Computed values

With MS-B86bl, we obtain for AgAl5 (space group P1) (on the lattice of MgAl5) (remark: doubtful) a density of states within about 0.2 eV of the Fermi level of 0.413 states/eV per atom.
With PET-OMat-S (machine-learned potential), we obtain for the Y-Co-Ni-Pd compound Y$_{6}$Co$_{4}$NiPd (space group I4/mmm) (+2.4% [100] uniaxial strain) a lowest optical phonon at the zone centre (negative if imaginary) of 58.20 cm⁻¹.
Calculations on Ga$_{2}$In$_{2}$P$_{3}$Sb (space group Cmm2) with r²SCAN yield a lattice constant a of 8.207 Å, a lattice constant b of 8.273 Å, a lattice constant c of 5.884 Å, a density of 4.853 g/cm³ and a mean distance to the nearest neighbour of 2.475 Å.
Calculations on iron gallium silicide (FeGa$_{2}$Si) (space group P6$_{3}$/mmc) ((0001) biaxial strain, ε = -3.6%) with HSE06 yield a calculated band gap of 0.00 eV.
With PBEsol, we obtain for InGa2BAs4 (space group Pm) a shear modulus (Hill average) of 41.69 GPa, a Young's modulus (Hill average) of 105.0 GPa, a Poisson's ratio (Hill average) of 0.259, a Vickers hardness (empirical estimate) of 6.295 GPa, a longitudinal speed of sound in a polycrystal of 4.847 km/s and a transverse speed of sound in a polycrystal of 2.763 km/s.
Calculations on rubidium cadmium hydride (Rb$_{3}$CdH$_{5}$) (space group I4/mcm) with MACE-MPA-0 (machine-learned potential) (remark: without LO-TO splitting) yield a top optical phonon of 1424 cm⁻¹.
With r²SCAN+SOC, we obtain for K4NaLi3S2Se2 (space group Fmm2) an energy of formation of -1.38 eV per atom.
Calculations on magnesium gold oxide (MgAu$_{2}$O$_{4}$) (space group I4$_{1}$/a) with PBEsol+D3 yield a mean electron mass of 4.48 electron masses.